Relaxed structures from a DFT study of Ni on Ga's site at the perfect basal screw dislocation in GaN (P63mc)

They can include metastable forms and reference structures, such as a clean host or a free molecule. Learned potentials proposed many of the starting structures, and made any amorphous part.

The defect in the dipole's cell (Ga287N288Ni, net moment 1 μB), relaxed in r2SCAN:
576
Lattice="16.6421 -15.5336 1.5917 16.5744 15.5336 -1.592 0 0 12.7345" pbc="T T T"
N 23.268 7.442 -0.684
Ga 10.364 8.083 -0.629
N 12.206 7.451 -0.475
Ga 21.432 8.091 -0.515
N 21.436 10.044 -0.493
Ga 12.209 10.665 -0.485
N 21.427 4.878 -0.41
Ga 12.219 5.5 -0.419
N 17.737 7.459 -0.408
Ga 15.897 8.092 -0.399
N 15.899 10.042 -0.4
Ga 17.738 10.68 -0.395
Ga 21.4 2.929 -0.257
N 15.904 4.865 -0.316
Ga 17.74 5.509 -0.327
N 17.734 12.631 -0.318
Ga 15.895 13.266 -0.292
N 12.204 2.262 -0.186
Ga 15.892 2.915 -0.15
N 17.724 2.275 -0.143
N 15.929 -0.318 0.132
Ga 17.757 0.328 0.103
N 21.43 -0.321 0.175
Ga 12.241 0.317 0.178
Ga 23.234 0.35 0.223
N 3.86 2.275 0.211
Ga 29.729 2.901 0.216
N 17.768 -2.903 0.316
Ga 15.929 -2.268 0.295
N 12.246 -2.921 0.389
Ga 21.456 -2.27 0.401
N 10.431 -0.325 0.377
N 25.995 2.232 0.36
Ga 10.413 -2.27 0.533
Ga 23.306 -4.848 0.645
N 23.292 -2.893 0.607
Ga 7.61 2.904 0.562
N 7.612 4.854 0.611
Ga 26.052 5.466 0.648
N 10.403 -5.505 0.658
N 27.01 -5.498 0.937
Ga 6.701 -4.85 0.941
N 9.43 7.445 0.949
Ga 24.204 8.078 0.888
N 6.69 -2.894 0.967
Ga 24.213 2.892 1.031
N 24.216 4.844 0.983
Ga 9.443 5.491 0.963
Ga 27.012 -2.291 1.059
N 20.501 7.462 1.091
Ga 13.134 8.087 1.125
N 13.137 10.037 1.112
Ga 20.505 10.679 1.115
N 28.849 -2.921 1.213
Ga 4.854 -2.271 1.178
N 9.393 2.248 1.242
N 13.147 4.86 1.197
Ga 20.501 5.513 1.185
N 14.975 7.454 1.192
Ga 18.661 8.095 1.177
N 18.664 10.046 1.188
Ga 14.976 10.675 1.194
N 26.988 -0.359 1.278
Ga 6.645 0.35 1.32
N 18.664 4.873 1.271
Ga 14.982 5.503 1.263
N 14.976 12.624 1.284
Ga 18.659 13.268 1.281
N 4.838 -0.319 1.394
N 20.472 2.277 1.377
Ga 13.135 2.912 1.396
Ga 18.648 2.922 1.427
N 32.536 -0.318 1.465
Ga 1.148 0.329 1.486
Ga 28.809 0.308 1.47
N 14.969 2.27 1.457
N 14.993 -13.265 1.737
N 18.689 -0.314 1.72
Ga 15.001 0.322 1.706
Ga 20.514 0.341 1.727
Ga 18.679 -12.611 1.758
N 13.177 -0.324 1.786
N 28.8 2.249 1.801
Ga 4.795 2.927 1.843
N 18.698 -10.661 1.916
Ga 15.009 -10.035 1.93
N 15.008 -2.911 1.903
Ga 18.692 -2.265 1.899
N 24.297 -0.285 1.899
N 13.174 -10.684 2.001
Ga 20.534 -10.02 2
N 15.006 -8.084 1.996
Ga 18.694 -7.438 2.008
N 18.698 -5.487 1.995
Ga 15.007 -4.861 1.993
N 20.53 -2.898 1.999
Ga 13.17 -2.274 1.953
Ga 9.446 0.318 1.96
N 6.59 2.243 2.026
Ga 26.952 2.82 1.995
N 20.534 -8.07 2.093
Ga 13.164 -7.455 2.068
N 13.17 -5.505 2.078
Ga 20.538 -4.851 2.065
N 9.465 -8.107 2.244
N 9.463 -2.909 2.167
Ga 24.253 -2.241 2.195
N 26.981 4.801 2.203
Ga 6.663 5.492 2.192
Ga 24.234 -7.447 2.297
N 24.24 -5.492 2.259
Ga 9.472 -4.86 2.261
N 7.635 -5.498 2.51
Ga 26.076 -4.86 2.518
Ga 7.641 -2.257 2.548
N 23.269 7.439 2.5
N 26.062 -2.909 2.611
N 10.388 4.852 2.595
Ga 23.274 5.483 2.586
Ga 10.366 8.085 2.555
N 23.209 2.257 2.745
N 12.206 7.451 2.708
Ga 21.433 8.09 2.668
N 21.436 10.043 2.69
Ga 12.208 10.676 2.696
N 3.922 -2.902 2.769
Ga 29.783 -2.27 2.83
N 7.688 -0.313 2.759
Ga 10.378 2.908 2.831
N 21.43 4.877 2.775
Ga 12.219 5.501 2.765
N 17.738 7.458 2.776
Ga 15.898 8.092 2.785
N 15.9 10.042 2.784
Ga 17.739 10.681 2.789
Ni 25.991 0.231 2.895
Ga 21.408 2.928 2.928
N 15.905 4.865 2.868
Ga 17.741 5.508 2.857
N 17.736 12.631 2.866
Ga 15.897 13.268 2.892
N 29.796 -0.324 3.009
Ga 3.902 0.34 3.035
N 12.204 2.262 2.997
N 17.726 2.275 3.041
Ga 15.893 2.915 3.034
N 2.078 -0.315 3.053
Ga 31.615 0.325 3.075
N 17.756 -13.259 3.327
Ga 15.924 -12.618 3.339
N 15.931 -0.318 3.315
Ga 17.76 0.329 3.287
N 21.476 -0.311 3.358
Ga 12.241 0.317 3.362
Ga 23.294 0.366 3.39
N 3.861 2.276 3.394
Ga 29.742 2.916 3.392
N 15.937 -10.669 3.506
Ga 17.773 -10.025 3.513
N 17.769 -2.902 3.5
Ga 15.93 -2.268 3.478
N 21.464 -10.655 3.593
Ga 12.235 -10.055 3.615
N 17.771 -8.075 3.593
Ga 15.93 -7.443 3.586
N 15.934 -5.493 3.586
Ga 17.772 -4.853 3.578
N 12.245 -2.921 3.572
Ga 21.469 -2.263 3.585
N 10.43 -0.325 3.561
N 25.992 2.198 3.619
N 12.233 -8.099 3.666
Ga 21.467 -7.438 3.698
N 21.473 -5.484 3.673
Ga 12.243 -4.868 3.674
Ga 10.413 -2.27 3.717
Ga 7.609 2.904 3.745
Ga 10.396 -7.457 3.819
N 10.403 -5.504 3.84
Ga 23.311 -4.837 3.826
N 23.307 -2.876 3.787
N 7.613 4.854 3.793
Ga 26.051 5.479 3.824
N 23.303 -8.087 3.869
N 27.014 -5.496 4.12
Ga 6.701 -4.851 4.124
Ga 9.443 5.493 4.146
N 9.43 7.446 4.132
Ga 24.203 8.082 4.07
N 6.69 -2.895 4.15
Ga 27.025 -2.235 4.224
Ga 24.216 2.893 4.236
N 24.22 4.846 4.171
N 20.501 7.461 4.275
Ga 13.134 8.09 4.307
N 13.137 10.04 4.293
Ga 20.505 10.679 4.299
N 28.85 -2.908 4.391
Ga 4.854 -2.271 4.361
N 27.096 -0.273 4.403
N 9.393 2.248 4.425
N 13.146 4.86 4.38
Ga 14.981 5.504 4.446
Ga 20.502 5.513 4.368
N 14.974 7.455 4.376
Ga 18.661 8.095 4.361
N 18.664 10.046 4.372
Ga 14.976 10.677 4.377
Ga 6.645 0.351 4.504
N 18.665 4.872 4.455
N 14.975 12.626 4.467
Ga 18.659 13.268 4.466
N 4.838 -0.319 4.578
Ga 28.889 0.342 4.621
N 14.969 2.27 4.64
N 20.475 2.276 4.559
Ga 13.135 2.912 4.579
Ga 18.65 2.921 4.61
N 32.541 -0.316 4.651
Ga 1.152 0.33 4.671
N 15.002 -13.261 4.918
Ga 18.68 -12.611 4.94
N 18.699 -0.314 4.899
Ga 15.001 0.322 4.889
Ga 20.528 0.34 4.905
N 13.177 -0.324 4.969
N 28.829 2.279 4.985
Ga 4.795 2.928 5.026
N 18.698 -10.66 5.098
Ga 15.014 -10.03 5.11
N 15.008 -2.91 5.086
Ga 13.171 -2.273 5.137
Ga 18.697 -2.264 5.081
Ga 9.445 0.318 5.143
N 13.18 -10.673 5.18
Ga 20.535 -10.019 5.182
N 15.008 -8.08 5.178
Ga 13.165 -7.453 5.247
Ga 18.695 -7.437 5.191
N 18.7 -5.486 5.178
Ga 15.008 -4.86 5.176
Ga 20.54 -4.85 5.247
N 20.536 -2.897 5.178
N 24.327 -0.301 5.163
N 6.59 2.243 5.209
Ga 26.995 2.909 5.163
N 20.535 -8.07 5.275
N 13.171 -5.503 5.259
N 9.464 -8.099 5.425
N 24.247 -5.482 5.441
Ga 9.472 -4.859 5.444
N 9.463 -2.908 5.35
Ga 24.257 -2.245 5.392
N 26.998 4.852 5.38
Ga 6.664 5.493 5.374
Ga 24.237 -7.441 5.48
N 7.634 -5.496 5.694
Ga 26.085 -4.841 5.694
Ga 7.64 -2.257 5.731
N 23.268 7.443 5.684
Ga 10.364 8.089 5.737
N 26.083 -2.883 5.78
N 10.388 4.852 5.778
Ga 23.272 5.488 5.771
N 7.688 -0.312 5.943
N 23.202 2.245 5.937
Ga 12.219 5.502 5.948
N 12.205 7.453 5.891
Ga 21.432 8.092 5.852
N 21.435 10.045 5.874
Ga 12.21 10.673 5.88
N 3.922 -2.902 5.953
Ga 29.781 -2.266 6.012
Ga 26.073 0.347 6
Ga 10.377 2.908 6.014
N 21.429 4.876 5.959
Ga 17.74 5.509 6.04
N 17.737 7.459 5.959
Ga 15.897 8.092 5.968
N 15.899 10.042 5.968
Ga 17.738 10.681 5.973
N 17.734 12.631 6.05
Ga 21.404 2.926 6.115
N 15.904 4.865 6.051
Ga 15.895 13.267 6.077
N 2.078 -0.315 6.239
N 29.8 -0.319 6.198
Ga 3.902 0.34 6.22
N 12.204 2.262 6.18
N 17.726 2.274 6.222
Ga 15.893 2.915 6.216
Ga 31.62 0.325 6.265
N 17.759 -13.258 6.511
Ga 15.928 -12.616 6.523
N 15.933 -0.318 6.496
N 21.457 -0.318 6.548
Ga 12.241 0.317 6.545
Ga 17.763 0.328 6.466
Ga 23.265 0.351 6.607
N 3.861 2.276 6.578
Ga 29.754 2.92 6.583
N 15.938 -10.667 6.689
Ga 17.774 -10.024 6.696
N 17.771 -2.902 6.68
Ga 15.931 -2.268 6.66
N 10.43 -0.325 6.744
N 26.003 2.254 6.749
N 21.464 -10.655 6.776
Ga 12.255 -10.035 6.798
N 12.24 -8.085 6.85
N 17.772 -8.074 6.776
Ga 15.931 -7.442 6.769
N 15.935 -5.492 6.769
Ga 17.773 -4.852 6.76
N 12.246 -2.92 6.755
Ga 21.467 -2.269 6.77
Ga 21.466 -7.439 6.881
N 21.472 -5.486 6.855
Ga 12.244 -4.868 6.857
Ga 10.413 -2.27 6.9
Ga 7.609 2.904 6.929
N 23.304 -8.086 7.049
Ga 10.398 -7.454 7.001
N 10.404 -5.502 7.023
Ga 23.311 -4.843 7.011
N 23.305 -2.887 6.974
N 7.612 4.854 6.977
Ga 26.051 5.49 7.009
N 27.011 -5.49 7.301
Ga 6.701 -4.849 7.307
N 6.69 -2.893 7.334
Ga 9.443 5.492 7.329
N 9.431 7.445 7.314
Ga 24.202 8.085 7.254
Ga 27.025 -2.259 7.427
Ga 24.217 2.904 7.408
N 24.22 4.854 7.354
Ga 4.854 -2.271 7.545
N 20.5 7.462 7.458
Ga 13.134 8.088 7.49
Ga 18.661 8.096 7.544
N 13.136 10.037 7.478
Ga 20.504 10.68 7.482
N 28.855 -2.914 7.575
N 27.046 -0.317 7.592
N 9.392 2.248 7.609
N 13.146 4.86 7.563
N 18.663 4.872 7.638
Ga 14.981 5.503 7.629
Ga 20.5 5.513 7.552
N 14.974 7.454 7.559
N 18.663 10.046 7.556
Ga 14.974 10.676 7.561
Ga 6.644 0.351 7.689
N 20.47 2.275 7.743
N 14.972 12.626 7.652
Ga 18.657 13.268 7.651
N 4.837 -0.319 7.763
N 32.54 -0.318 7.841
Ga 28.855 0.323 7.798
N 14.968 2.27 7.822
Ga 13.135 2.912 7.762
Ga 18.646 2.921 7.793
Ga 1.15 0.329 7.858
N 15.01 -13.26 8.104
Ga 18.68 -12.611 8.125
N 18.689 -0.315 8.084
Ga 15.001 0.321 8.071
Ga 20.514 0.339 8.092
N 13.177 -0.324 8.151
N 28.816 2.267 8.16
Ga 4.794 2.926 8.21
N 18.698 -10.66 8.282
Ga 15.018 -10.028 8.296
N 15.009 -2.909 8.268
Ga 13.171 -2.273 8.32
Ga 18.694 -2.266 8.264
Ga 9.446 0.318 8.327
Ga 26.988 2.91 8.335
N 13.184 -10.669 8.367
Ga 20.535 -10.02 8.366
N 15.01 -8.079 8.363
Ga 13.168 -7.448 8.433
Ga 18.695 -7.438 8.374
N 13.172 -5.499 8.444
N 18.698 -5.487 8.361
Ga 15.009 -4.859 8.359
Ga 20.539 -4.853 8.43
N 20.532 -2.901 8.361
N 24.3 -0.309 8.359
N 6.59 2.244 8.393
N 20.535 -8.071 8.458
N 9.463 -2.907 8.534
N 9.464 -8.091 8.609
N 24.243 -5.491 8.626
Ga 9.472 -4.858 8.628
Ga 24.249 -2.252 8.581
N 26.997 4.853 8.561
Ga 6.663 5.49 8.558
Ga 24.236 -7.446 8.663
N 7.634 -5.493 8.877
Ga 26.08 -4.852 8.881
Ga 7.641 -2.257 8.915
N 23.268 7.445 8.867
Ga 10.365 8.084 8.921
N 26.071 -2.901 8.974
N 10.387 4.851 8.962
Ga 23.271 5.491 8.954
Ga 21.431 8.093 9.035
N 3.92 -2.901 9.137
N 7.688 -0.312 9.127
N 23.199 2.245 9.114
N 21.428 4.877 9.142
Ga 12.219 5.5 9.131
N 12.206 7.451 9.075
N 17.737 7.459 9.143
N 21.435 10.045 9.058
Ga 12.208 10.669 9.064
Ga 29.777 -2.27 9.197
Ga 26.05 0.321 9.199
Ga 10.377 2.907 9.198
N 15.904 4.865 9.234
Ga 17.739 5.509 9.224
Ga 15.897 8.092 9.152
N 15.898 10.042 9.152
Ga 17.737 10.681 9.156
N 17.731 12.632 9.234
Ga 21.402 2.927 9.297
Ga 15.891 13.267 9.261
N 2.075 -0.315 9.426
N 29.78 -0.322 9.379
Ga 3.9 0.339 9.405
Ga 31.605 0.323 9.448
N 12.204 2.262 9.364
N 17.723 2.275 9.406
Ga 15.891 2.915 9.4
N 17.761 -13.258 9.696
Ga 15.93 -12.617 9.711
N 15.928 -0.318 9.68
N 21.443 -0.319 9.733
Ga 12.241 0.316 9.729
Ga 17.756 0.328 9.65
Ga 15.929 -2.268 9.844
Ga 23.25 0.349 9.797
N 3.86 2.275 9.763
Ga 29.743 2.912 9.764
N 15.94 -10.667 9.875
Ga 17.775 -10.024 9.881
Ga 17.772 -4.854 9.944
N 12.246 -2.919 9.939
N 17.769 -2.903 9.864
N 10.431 -0.325 9.928
N 25.999 2.246 9.916
N 21.462 -10.656 9.96
Ga 12.254 -10.033 9.982
N 12.24 -8.083 10.033
N 17.772 -8.075 9.96
Ga 15.932 -7.442 9.954
N 15.934 -5.492 9.953
N 21.468 -5.49 10.039
Ga 12.244 -4.867 10.042
Ga 21.46 -2.27 9.954
Ga 21.464 -7.442 10.065
Ga 10.413 -2.27 10.084
Ga 7.609 2.904 10.113
N 23.302 -8.09 10.234
Ga 10.399 -7.452 10.186
N 10.404 -5.5 10.207
Ga 23.306 -4.849 10.195
N 23.295 -2.896 10.159
N 7.612 4.854 10.161
Ga 26.05 5.488 10.192
Ga 24.202 8.085 10.438
N 27.011 -5.498 10.486
Ga 6.701 -4.848 10.491
N 6.69 -2.893 10.517
N 24.219 4.852 10.535
Ga 9.443 5.49 10.513
N 9.43 7.444 10.499
Ga 27.018 -2.267 10.614
Ga 24.214 2.902 10.583
N 20.5 7.462 10.642
Ga 4.854 -2.271 10.729
N 13.146 4.86 10.747
Ga 20.5 5.514 10.735
N 14.974 7.453 10.743
Ga 13.134 8.086 10.674
Ga 18.661 8.096 10.728
N 13.136 10.035 10.662
N 18.663 10.046 10.739
Ga 14.973 10.676 10.745
Ga 20.504 10.68 10.666
N 28.85 -2.918 10.761
N 27.029 -0.326 10.797
N 9.393 2.248 10.792
N 18.663 4.873 10.821
Ga 14.981 5.503 10.813
N 14.968 12.626 10.837
Ga 18.658 13.268 10.833
N 4.838 -0.319 10.946
Ga 6.645 0.35 10.872
N 20.466 2.276 10.926
Ga 13.135 2.912 10.946
N 32.524 -0.317 11.026
Ga 1.141 0.328 11.043
Ga 28.837 0.317 10.986
N 14.968 2.27 11.007
Ga 18.644 2.923 10.977
N 15.002 -13.262 11.286
Ga 18.679 -12.612 11.311
N 13.176 -0.324 11.336
N 18.68 -0.316 11.268
Ga 15.001 0.321 11.256
Ga 20.502 0.339 11.274
N 28.809 2.26 11.343
Ga 18.69 -2.266 11.448
Ga 4.794 2.926 11.394
N 13.18 -10.675 11.55
N 18.697 -10.661 11.468
Ga 15.015 -10.032 11.48
N 15.009 -8.081 11.547
N 18.696 -5.488 11.546
Ga 15.009 -4.86 11.544
N 15.009 -2.91 11.453
N 20.527 -2.903 11.546
Ga 13.17 -2.273 11.504
N 24.283 -0.314 11.524
Ga 9.446 0.318 11.511
Ga 26.98 2.899 11.516
Ga 20.534 -10.021 11.551
N 20.534 -8.072 11.643
Ga 13.167 -7.45 11.618
Ga 18.694 -7.439 11.559
N 13.171 -5.501 11.629
Ga 20.537 -4.855 11.614
N 6.59 2.243 11.577
N 9.463 -2.908 11.718
N 26.993 4.844 11.743
Ga 6.663 5.49 11.743
N 9.464 -8.093 11.792
Ga 24.234 -7.449 11.847
N 24.239 -5.495 11.811
Ga 9.472 -4.859 11.813
Ga 24.241 -2.254 11.759
N 7.634 -5.494 12.061
Ga 26.076 -4.861 12.064
Ga 7.641 -2.257 12.099
N 10.388 4.851 12.146
Ga 23.272 5.488 12.137
N 26.061 -2.912 12.157
N 3.921 -2.901 12.32
N 7.688 -0.313 12.31
N 23.195 2.246 12.291
Ga 29.771 -2.272 12.383
Ga 26.021 0.309 12.411
Ga 10.378 2.907 12.382
N 2.077 -0.316 12.605
N 29.752 -0.324 12.577
Ga 3.901 0.339 12.586
Ga 31.588 0.321 12.638
N 17.754 -13.259 12.88
Ga 15.921 -12.621 12.895
N 15.936 -10.671 13.06
N 21.463 -10.656 13.144
Ga 17.771 -10.026 13.065
N 17.771 -8.076 13.145
Ga 15.929 -7.444 13.139
N 15.933 -5.494 13.138
Ga 17.772 -4.853 13.129
Ga 12.25 -10.041 13.166
N 12.239 -8.09 13.217
Ga 21.464 -7.441 13.249
N 21.467 -5.488 13.224
Ga 12.243 -4.869 13.226
N 23.301 -8.09 13.419
Ga 10.397 -7.459 13.372
